Calculated properties

- CrTi5Nb18O36 [P3]: r2SCAN+U G-modulus 77 GPa, E 200 GPa